Computed values

formula & case & functional & remark & polarization P from ionic displacements and formal charges [μC cm⁻²] \\
\hline
perovskite BaZrO$_{3}$ with 1 Mg substituting for Zr and 1 O vacancy per 8 formula units & lowest-energy configuration found, zero stress, space group Cm, pseudocubic axes with a ≤ b ≤ c & PBEsol & not checked against measurements; functionals disagree on whether it's polar; the cell is polar, so this may be a frozen ferroelectric's response; includes local shifts around the defects & 5.1 \\
perovskite SrHfO$_{3}$ with 2 substitutional Bi_Sr and 1 V_Sr in 8 formula units & lowest-energy ordering sampled, stress-free Pm structure, pseudocubic axes labeled so that a ≤ b ≤ c & LDA & not checked against measurements; the cell is polar, so this may be a frozen ferroelectric's response; includes local shifts around the defects & 9.3 \\
perovskite BaTiO$_{3}$ with 3 Ba replaced by Nd and 3 Ti by Al in a supercell of 8 formula units & stress-free P1 structure, one SQS configuration, axes of the pseudocubic cell with a ≤ b ≤ c & PBEsol & not checked against measurements; the cell is polar, so this may be a frozen ferroelectric's response; includes local shifts around the defects & 8.8 \\
perovskite SrTiO3 with 1 Na for Sr and 1 Ta for Ti in 8 formula units & one quasi-random cell, stress-free, space group Cm, pseudocubic axes a ≤ b ≤ c & PBEsol & not checked against measurements; the cell is polar, so this may be a frozen ferroelectric's response; omits the quantum motion that keeps real SrTiO3 non-polar; includes local shifts around the defects & 14.6 \\
rutile-phase TiO$_{2}$ containing 1 Be and 1 W in place of Ti atoms per 16 formula units & lowest-energy arrangement identified, zero stress, space group P1, ideal rutile cell setting with a ≤ b & LDA & not checked against measurements; the rutile cell is partly reconstructed; the rutile cell can't hold a distortion that may lower it; the cell is polar, so this may be a frozen ferroelectric's response; undoped rutile TiO2 comes out much too soft; includes local shifts around the defects & 15.4 \\
K-doped perovskite SrZrO$_{3}$ with 1 V_O (2 K_Sr per 8 f.u.) & lowest-energy ordering sampled, stress-free Pm structure, pseudocubic axes labeled so that a ≤ b ≤ c & LDA & not checked against measurements; the cell is polar, so this may be a frozen ferroelectric's response; includes local shifts around the defects & 3.4 \\
anatase cell of 16 TiO$_{2}$ units with 1 In and 1 V occupying Ti positions & most stable of the configurations tested, unstressed, P1 space group, axes in the ideal anatase setting with a ≤ b & LDA & not checked against measurements; the cell is polar, so this may be a frozen ferroelectric's response; includes local shifts around the defects & 5.3 \\
Sc-substituted perovskite CaTiO$_{3}$ (1 Sc_Ti + 1 H_i per 8 f.u.) & minimum-energy configuration among those sampled, fully optimized, P1 symmetry, a ≤ b ≤ c in pseudocubic notation & r2SCAN+rVV10 & not checked against measurements; the cell is polar, so this may be a frozen ferroelectric's response; includes local shifts around the defects & 9.7 \\
perovskite (CaTiO$_{3}$)_8 cell with La occupying 1 and Li occupying 1 of the Ca positions & lowest-energy ordering sampled, stress-free Pm structure, pseudocubic axes labeled so that a ≤ b ≤ c & LDA & not checked against measurements; the perovskite cell's tilts and polarity may come from its cation order; the cell is polar, so this may be a frozen ferroelectric's response; includes local shifts around the defects & 18.0 \\
perovskite-type PbTiO$_{3}$ & (111)-oriented film, 0% biaxial strain, Cm, a$_{pc}$ ≤ b$_{pc}$ ≤ c$_{pc}$ & LDA & not checked against measurements; the cell is polar, so this may be a frozen ferroelectric's response & 44.6 \\
perovskite BaTiO3 with 1 La for Ba and 1 Na for Ba in 8 formula units & lowest arrangement found, stress-free, space group Cm, pseudocubic axes a ≤ b ≤ c & LDA & not checked against measurements; the cell is polar, so this may be a frozen ferroelectric's response; includes local shifts around the defects & 15.9 \\
Nb-substituted perovskite KTaO$_{3}$ (2 Nb on Ta sites per 8 formula units) & solid solution modeled by a single SQS, zero applied stress, Cm space group, a ≤ b ≤ c in pseudocubic notation & r2SCAN+rVV10 & not checked against measurements; functionals disagree on how polar it is; the cell is polar, so this may be a frozen ferroelectric's response; the soft mode is very sensitive to the pseudopotentials; includes local shifts around the defects & 7.9 \\
perovskite BaZrO$_{3}$ with 1 Ba substituting for Zr and 1 O vacancy per 8 formula units & minimum-energy configuration among those sampled, fully optimized, P1 symmetry, a ≤ b ≤ c in pseudocubic notation & r2SCAN+rVV10 & not checked against measurements; the cell is polar, so this may be a frozen ferroelectric's response; includes local shifts around the defects & 19.2 \\
anatase TiO2 with 1 Zn for Ti and 1 interstitial Zn in 16 formula units & lowest arrangement found, stress-free, space group Pm, the ideal anatase cell's axes a ≤ b & PBEsol & not checked against measurements; functionals give different space groups; the cell is polar, so this may be a frozen ferroelectric's response; includes local shifts around the defects & 3.6 \\
perovskite BaTiO$_{3}$ with 1 Ba replaced by Na and 1 Ti by Ta in a supercell of 8 formula units & solid solution modeled by a single SQS, zero applied stress, Cm space group, a ≤ b ≤ c in pseudocubic notation & LDA & not checked against measurements; the cell is polar, so this may be a frozen ferroelectric's response; includes local shifts around the defects & 17.3 \\
perovskite CaTiO3 with 1 Cd for Ca in 8 formula units & stress-free, space group Pm, pseudocubic axes a ≤ b ≤ c & r2SCAN+rVV10 & not checked against measurements; the perovskite cell's tilts and polarity may come from its cation order; the cell is polar, so this may be a frozen ferroelectric's response; includes local shifts around the defects & 9.7 \\